{"compound": "MgPb2S4Sn", "space_group": "Pmm2, #25", "method": "PET-MAD-S 1.6 (machine-learned potential)", "E_form [eV atom⁻¹]": -0.82}
{"compound": "Ge8Pb3Sn", "space_group": "Pmm2, #25", "method": "hybrid DFT (HSE06)", "E_form [eV atom⁻¹]": 0.18}
{"compound": "C2Hf4InZn", "space_group": "P-6m2, #187", "method": "hybrid DFT (HSE06)", "remark": "doubtful: it includes the strain energy of another functional's geometry", "E_form [eV atom⁻¹]": -0.71}
{"compound": "MgRhSc", "space_group": "P-62m, #189", "method": "DFT-PBEsol", "E_form [eV atom⁻¹]": -0.55}
{"compound": "Pd3PtS8", "space_group": "P-3m1", "method": "r2SCAN+rVV10", "remark": "doubtful: it includes the strain energy of another functional's geometry", "E_form [eV atom⁻¹]": -0.37}
{"compound": "V2Ir3", "space_group": "I4/mmm", "method": "DFT-PBEsol", "E_form [eV atom⁻¹]": -0.21}
{"compound": "AsBi4GaIn4", "space_group": "R3m, #160", "method": "BEEF-vdW", "remark": "doubtful: it includes the strain energy of another functional's geometry", "E_form [eV atom⁻¹]": 0.02}
{"compound": "SrPdSb", "space_group": "P-6m2", "method": "r2SCAN-L", "E_form [eV atom⁻¹]": -0.95}